We ran r2SCAN on neutral nitrogen at an interstitial site (Nᵢ) in WC-type molybdenum monocarbide (36-atom cell) and found that its largest shift of a host atom is 0.610 Å.
When a neutral tin self-interstitial (Snᵢ) in SnCd₂Se₃ [P-3m1] (24-atom cell) is calculated with PBE, the largest shift of a host atom is 2.354 Å.
We ran PBEsol on neutral carbon at an interstitial site (Cᵢ) in α-tantalum (32-atom cell) and found that its largest shift of a host atom is 0.397 Å.
We ran PBEsol on neutral copper at an interstitial site (Cuᵢ) in ordered Ge₀.₅Si₄.₅C [Pm] (24-atom cell) and found that its largest shift of a host atom is 0.196 Å.
We ran PBEsol on a neutral boron self-interstitial (Bᵢ) in MnB₂ (manganese diboride) [P6/mmm] (24-atom cell) and found that its largest shift of a host atom is 0.397 Å.
We ran r2SCAN on a neutral gallium vacancy (VGa) (4-fold site) in Ga₂NAs [P3m1] (36-atom cell) and found that its largest shift of a host atom is 0.424 Å.
We ran PBEsol on neutral hydrogen at an interstitial site (Hᵢ) in ordered AlP₀.₅As₀.₅ [P3m1] (48-atom cell) and found that its largest shift of a host atom is 0.632 Å.
When a neutral H interstitial in TiZrS2Se2 [P-3m1] (24-atom cell) is calculated with PBE+D3(BJ), the largest shift of a host atom is 0.129 Å.
We ran PBE on a neutral bismuth self-interstitial (Biᵢ) in CuAu-type BiNa (32-atom cell) and found that its largest shift of a host atom is 1.108 Å.
When a neutral S interstitial in Janus PtSSe [P3m1] (27-atom cell) is calculated with PBE+D3(BJ), the largest shift of a host atom is 1.645 Å.
When a neutral O interstitial in rock-salt NaCl [Fm-3m] (32-atom cell) is calculated with PBE, the largest shift of a host atom is 0.643 Å.
When a neutral Cd interstitial in Pd5CdAs [P4/mmm] (28-atom cell) is calculated with r2SCAN, the largest shift of a host atom is 0.139 Å.